Simulation summary

[r²SCAN+rVV10] chlorinated α-Al₂O₃(0001) with 5.1 terminal Cl and 5.1 bridging OH per nm², reaction O-H* + BCl3 → O-BCl2* + HCl (first ligand exchange), 1.37 nm² cell: ΔZPE (adsorbed reactants → transition state) = -0.15 eV, zero-point energy of the transition state relative to that of the isolated reactants = -0.14 eV, ZPE correction to E_ads (before reaction) = 0.01 eV
[r²SCAN+rVV10] hydroxylated α-cristobalite SiO₂(101) (single silanols, 4.9 OH/nm²), reaction O-Si(SiCl3)(OH)2* + H2O → O-Si(OH)3* + SiHCl3 (co-reactant's ligand exchange; following O-H* + Si2Cl6 → O-Si(SiCl3)Cl2* + HCl and then O-Si(SiCl3)Cl2* + H2O → O-Si(SiCl3)Cl(OH)* + HCl and then O-Si(SiCl3)Cl(OH)* + H2O → O-Si(SiCl3)(OH)2* + HCl; the grafted Si is bonded to one O of the surface; SiCl3 = trichlorosilyl), 1.63 nm² cell: ΔZPE (adsorbed reactants → transition state) = 0.00 eV, zero-point energy of the transition state relative to that of the isolated reactants = 0.10 eV, ZPE correction to E_ads (before reaction) = 0.10 eV, zero-point energy correction to the reaction energy (separated reactants to separated products) = 0.03 eV
[r²SCAN+rVV10] OH-functionalized silicon (111) with a single Si-OH bond at each outermost atom, etch step (*Si)3Si(OH) + HF(g) + HF(g) → (*Si)2SiF(OH) + *SiH + HF(g) (HF breaking the Si-Si back bond, with a second HF as the proton's relay), 1.15 nm² cell: ZPE correction to E_a (adsorbed state → TS) = -0.17 eV, ZPE(TS) − ZPE(separated reactants) = -0.01 eV, zero-point contribution to the pre-reaction co-adsorption energy of the two molecules = 0.16 eV, zero-point energy correction to the reaction energy from separated reactants to separated products = 0.04 eV
[r²SCAN+rVV10] hydroxylated TiO₂ (anatase) (001), 4.7 terminal OH/nm^2, reaction O-H* + O-Ti(NEtMe)3* → (O)2Ti(NEtMe)2* + HNEtMe (later ligand exchange; following O-H* + Ti(NEtMe)4 → O-Ti(NEtMe)3* + HNEtMe; the grafted Ti is bonded to one O of the surface), 1.28 nm² cell (remark: the starting surface has a lower form): ΔZPE(E_a) from an intermediate state = -0.01 eV